Simulation summary

anatase HfO2, p-type conduction; r2SCAN+SOC; Seebeck coefficient at 300 K (doping 1e+18 per cm³): 704 μV/K; Seebeck coefficient at 300 K (doping 1e+19 per cm³): 507 μV/K; Seebeck coefficient at 300 K (doping 1e+20 per cm³): 317 μV/K; Seebeck coefficient at 300 K (doping 1e+21 per cm³): 165 μV/K
KGaSe2O6 (space group Pnma), temp. 300 K; r2SCAN; lattice thermal conductivity within one 100 nm grain (a): 1.2 W/(m K); lattice thermal conductivity within one 100 nm grain (b): 3.0 W/(m K); lattice thermal conductivity within one 100 nm grain (c): 0.92 W/(m K)
Mn2Ga5 (space group P4/mbm); r2SCAN; percent change of axes for 1 percent of volume (a): 0.34; percent change of axes for 1 percent of volume (c): 0.33
β-HfNCl, p-type conduction; HSE06+SOC; Seebeck coefficient at 600 K (doping 1e+18 per cm³): 593 μV/K; Seebeck coefficient at 600 K (doping 1e+19 per cm³): 396 μV/K; Seebeck coefficient at 600 K (doping 1e+20 per cm³): 207 μV/K; Seebeck coefficient at 600 K (doping 1e+21 per cm³): 73 μV/K
SrP3 (space group C2/m), at 300 K; r2SCAN; cubic forces at classical thermal displacements percent of harmonic: 18; four phonon percent of heat carrying phonons scattering: 9; tunnelling percent of conductivity: 5
WO3 (space group Pbcm), W 4f7/2 core-level photoemission; HSE06; binding energy from the valence band top: 32.78 eV
pyrochlore Sn2Tm2O7; r2SCAN; mean on site force constant (Tm): 175 N/m; mean on site force constant (Sn): 473 N/m; mean on site force constant (O): 218 N/m
Nb2B3 (space group Cmcm); r2SCAN; superconducting temperature at other mu star (0.10): 1.8 K; superconducting temperature at other mu star (0.16): 0.28 K
BeBaSiO4 (space group Cm), p-type conduction; r2SCAN+SOC; highest power factor over relaxation time (300 K): 18 ×10¹⁰ W/(m K² s); highest power factor over relaxation time (600 K): 36 ×10¹⁰ W/(m K² s); highest power factor over relaxation time (900 K): 45 ×10¹⁰ W/(m K² s)
Gd6BiO12 (space group R-3), at 600 K; r2SCAN; frequency below which heat is carried in 100 nm grains (50%): 62 cm-1; frequency below which heat is carried in 100 nm grains (90%): 164 cm-1
Bi4Ni4Ti3 (space group I-42m); r2SCAN; mean on site force constant (Ti): 138 N/m; mean on site force constant (Ni): 147 N/m; mean on site force constant (Bi): 167 N/m
IrEuP (space group P213); r2SCAN; mean on site force constant (Eu): 80 N/m; mean on site force constant (Ir): 227 N/m; mean on site force constant (P): 225 N/m
Pd5B2 (space group C2/c); r2SCAN; phonon energy below which half of the resistivity at 77 K lies: 11 meV
SnSc2MnO6 (space group R3), temp. 300 K; r2SCAN+U; frequency below which heat is carried in 100 nm grains (50%): 89 cm-1; frequency below which heat is carried in 100 nm grains (90%): 223 cm-1
zinc-blende BeO; r2SCAN; static dielectric constant: 6.9; vs experiment: BeO (P63mc): static permittivity = 6.5 (298 K)
Ta4NbRh (space group Cmmm); r2SCAN; plasma energy: 5.0 eV; root mean square Fermi speed: 0.57 ×10⁶ m/s; coupling weighted logarithmic mean phonon energy: 17 meV; coupling weighted root mean square phonon energy: 19 meV; lambda times mean square phonon energy: 95 meV²; phonon energy below which half of lambda lies: 18 meV
NbFeCa2O6 (space group P21/c), temp. 600 K; r2SCAN+U; lattice thermal conductivity: 2.9 W/(m K); isotopically pure lattice thermal conductivity: 2.9 W/(m K); lattice thermal conductivity in 100 nm grains: 2.6 W/(m K); lattice thermal diffusivity: 0.88 mm²/s; isochoric heat capacity: 3.32 MJ/(m³ K); heat capacity weighted anharmonic linewidth percent of frequency: 5.8
SrUO4 (space group Pbcm); r2SCAN (remark: without LO-TO splitting); highest zone-center phonon frequency: 759 cm-1
hematophanite-type Fe3Pb4O8Br; HSE06; electronic permittivity: 6.18; refractive index: 2.49; birefringence: 0.043; reflectance below the gap: 0.182; electronic polarisability: 36.6 Å³ per formula unit
MgV2O6 (space group C2/c), holes; r2SCAN+SOC; highest power factor over relaxation time (300 K): 10 ×10¹⁰ W/(m K² s); highest power factor over relaxation time (600 K): 16 ×10¹⁰ W/(m K² s); highest power factor over relaxation time (900 K): 19 ×10¹⁰ W/(m K² s)
ordered Ba0.5Sr1.5Ge (space group Pmc21), conduction electrons; HSE06+SOC; highest power factor over relaxation time (with a coefficient of at least 100 microvolt per K, 300 K): 2.2 ×10¹⁰ W/(m K² s); highest power factor over relaxation time (with a coefficient of at least 100 microvolt per K, 600 K): 6.0 ×10¹⁰ W/(m K² s); highest power factor over relaxation time (with a coefficient of at least 100 microvolt per K, 900 K): 21 ×10¹⁰ W/(m K² s)
AlScSr2S5 (space group Cmc21), temp. 600 K; r2SCAN; cubic forces at classical thermal displacements percent of harmonic: 26; four phonon percent of heat carrying phonons scattering: 17; tunnelling percent of conductivity: 20
CaLaAgTe2Se (space group Cmcm); r2SCAN+rVV10 (remark: without LO-TO splitting); highest zone-center phonon frequency: 163 cm-1
α-quartz-type BAsO4; r2SCAN; largest Pockels coefficient: 0.95 pm/V; largest n3r: 5.00 pm/V; largest n3r over the permittivity along the field: 0.77 pm/V
MgScRhO4 (space group Imma); r2SCAN; vibrational free energy (50 K): 72 meV/atom; vibrational free energy (100 K): 71 meV/atom; vibrational free energy (200 K): 65 meV/atom; vibrational free energy (298 K): 52 meV/atom; vibrational free energy (600 K): -22 meV/atom; vibrational free energy (1000 K): -176 meV/atom
Cs2HgSe2 (space group Pbam), electrons; r2SCAN+SOC; highest power factor over relaxation time (with a coefficient of at least 100 microvolt per K, 300 K): 3.4 ×10¹⁰ W/(m K² s); highest power factor over relaxation time (with a coefficient of at least 100 microvolt per K, 600 K): 14 ×10¹⁰ W/(m K² s)
MnBaKO4 (space group Pnma); r2SCAN+U; mean phonon frequency (K): 114 cm-1; mean phonon frequency (Ba): 101 cm-1; mean phonon frequency (Mn): 366 cm-1; mean phonon frequency (O): 381 cm-1
InCu2Tm (space group Fm-3m); r2SCAN; plasma energy: 5.2 eV; root mean square Fermi speed: 0.72 ×10⁶ m/s; coupling weighted logarithmic mean phonon energy: 11 meV; coupling weighted root mean square phonon energy: 13 meV; lambda times mean square phonon energy: 58 meV²; phonon energy below which half of lambda lies: 11 meV
TaBiS4 (space group C2/m); r2SCAN+rVV10 (remark: has imaginary modes); most imaginary phonon frequency: -101 cm-1
SnMgTm (space group I4/mmm), conduction electrons; HSE06; Seebeck coefficient at 300 K (doping 1e+18 per cm³): 0 μV/K; Seebeck coefficient at 300 K (doping 1e+19 per cm³): 0 μV/K; Seebeck coefficient at 300 K (doping 1e+20 per cm³): 0 μV/K; Seebeck coefficient at 300 K (doping 1e+21 per cm³): -4 μV/K
Sr4AlNbO8 (space group P21/c); r2SCAN; static dielectric constant: 28.7; vs experiment: static permittivity = 22 (ceramic, microwave frequency)
Li2CuW2O8 (space group P-1); HSE06; electronic permittivity: 4.16; refractive index: 2.04; birefringence: 0.183; reflectance below the gap: 0.117; electronic polarisability: 17.0 Å³ per formula unit